Crystal; Case; Method; Remark; Solute binding energy at the most stable site relative to a substitutional site in bulk IrAl, negative if bound [eV]
Ni substituting for Al at the Σ5 (310)[001] symmetric tilt grain boundary in IrAl with the CsCl structure; one solute per 0.85 nm² of boundary area; RPBE; not checked against measurements; -0.25